Computed values

1. monoclinic Cl6Cs2GeSn (Pm): SevenNet-0 (machine-learned potential) lowest optical phonon at the zone centre (negative if imaginary) 12.78 cm⁻¹
2. half-Heusler AuLuSn, at p = 2 GPa: r2SCAN lowest optical phonon at the zone centre (negative if imaginary) 137.0 cm⁻¹
3. cubic TeZn: r2SCAN (remark: doubtful: it includes the strain energy of another functional's geometry) formation energy -0.56 eV per atom [experimental value: formation enthalpy = -117.6 kJ/mol, or -0.6094 eV/atom]
4. trigonal CdHgSe4Zn2 (P3m1): RPBE calculated smallest direct gap 0.248 eV
5. BN (P63/mmc), +0.5% biaxial strain in the (0001) plane: rVV10 mean electron effective mass 0.55 electron masses
6. rhombohedral CdCs2O6SSe (R3m), at p = 3 GPa: LAK mean electron effective mass 0.68 electron masses
7. monoclinic InMg2O6V (Cc): PBEsol0 calculated band gap 4.28 eV
8. ZnSnCl6, sheet: PBEsol mean distance to the nearest neighbour 2.451 Å, height between the outermost atoms 2.811 Å, lattice constant a 6.231 Å, mean distance from the Sn site to its 6 nearest neighbours 2.453 Å
9. GeSi2C2Sn (Cm), +1.5% biaxial strain in the (100) plane: PET-OMat-S (machine-learned potential) volume 15.8 Å³ per atom
10. Pb2FeNbO6 (P4/mmm): r2SCAN density of states within about 0.2 eV of the Fermi level 0.109 states/eV per atom, spin polarisation near the Fermi level -48.45 %, largest spin moment on one atom 4.037 μB [experimental value: PbFe0.5Nb0.5O3 (alloy, rhombohedral perovskite, R3): ordered moment = 0.8 μB (polycrystal, for Fe, 77 K, neutron diffraction)]
11. CuAu-ordered GaAs0.5Sb0.5, +3% axial strain in the [001] direction: LDA energy relative to the unstrained cell 4.926 meV/atom, uniaxial stress, positive in tension 2.206 GPa
12. antifluorite Li2Te (Fm-3m), +1.5% axial strain in the [001] direction: PBE lowest optical phonon at the zone centre (negative if imaginary) 242.7 cm⁻¹
13. bcc Fe (Im-3m): PBE elastic constant C12 145.7 GPa, elastic constant C44 99.84 GPa, largest spin moment on one atom 2.167 μB, Poisson's ratio (Hill average) 0.306, longitudinal speed of sound in a polycrystal 6.083 km/s, transverse speed of sound in a polycrystal 3.218 km/s [experimental value: C12 = 141 GPa (α, bcc, single crystal, 298 K), C44 = 116.5 GPa (bcc, single crystal, 298 K), ordered moment = 2.18 μB (for Fe, net of 3d and 4s parts, neutron diffraction), Poisson's ratio = 0.3 (polycrystalline average), longitudinal speed of sound = 5960 m/s, transverse speed of sound = 3.23 km/s (polycrystal, 293 K)]
14. LiLaTi2O6 (P4/mmm): GW (G₀W₀@PBEsol) calculated smallest direct gap 3.838 eV
15. orthorhombic BaO3Ti (Amm2): revPBE (remark: doubtful: it includes the strain energy of another functional's geometry) energy relative to the P4mm structure -1.46 meV/atom
16. tetragonal NbO6Pb2Zr (P4/mmm), (001) plane strained biaxially by +2%, remaining dimensions unchanged: r2SCAN mean distance to the nearest neighbour 2.226 Å, shortest distance from O to its first shell of neighbours 2.044 Å, longest distance from O to its first shell of neighbours 2.149 Å